DFT results

| crystal | space group | method | result |
|---|---|---|---|
| InPt2Mg2Sc5 | P4/mbm | DFT-r2SCAN | interband ε_2 at 3 eV 9.0; interband ε_2 at 5 eV 10 |
| quadruple perovskite Mn4Cu3YO12 | - | r2SCAN+U | interband ε_2 at 0.5 eV 4.4; interband ε_2 at 0.75 eV 2.1; interband ε_2 at 1 eV 1.5; interband ε_2 at 1.25 eV 1.4; interband ε_2 at 1.5 eV 1.5; interband ε_2 at 2 eV 3.8 |
| Al4Au3Ba2Si | P-4m2 | DFT-r2SCAN | interband ε_2 at 0.5 eV 81; interband ε_2 at 0.75 eV 48; interband ε_2 at 1 eV 35; interband ε_2 at 1.25 eV 26; interband ε_2 at 1.5 eV 22; interband ε_2 at 2 eV 17 |
| Bi2Pt3 | Ibam | DFT-r2SCAN | interband ε_2 at 0.5 eV 102; interband ε_2 at 0.75 eV 66; interband ε_2 at 1 eV 48; interband ε_2 at 1.25 eV 36; interband ε_2 at 1.5 eV 27; interband ε_2 at 2 eV 18 |
| AuInGa2 | R3m | DFT-r2SCAN | interband ε_2 at 0.5 eV 69; interband ε_2 at 0.75 eV 54; interband ε_2 at 1 eV 62; interband ε_2 at 1.25 eV 49; interband ε_2 at 1.5 eV 37; interband ε_2 at 2 eV 18 |
| Au8Sb | I4/mmm | DFT-r2SCAN | interband ε_2 at 3 eV 8.4; interband ε_2 at 5 eV 5.3 |
| Zn9Sr2Ba | R-3m | DFT-r2SCAN | interband ε_2 at 0.5 eV 95; interband ε_2 at 0.75 eV 76; interband ε_2 at 1 eV 58; interband ε_2 at 1.25 eV 38; interband ε_2 at 1.5 eV 28; interband ε_2 at 2 eV 9.9 |
| IrTi2S6 | C2/m | r2SCAN+rVV10 | interband ε_2 at 0.5 eV 11; interband ε_2 at 0.75 eV 21; interband ε_2 at 1 eV 9.5; interband ε_2 at 1.25 eV 9.5; interband ε_2 at 1.5 eV 5.4; interband ε_2 at 2 eV 8.2 |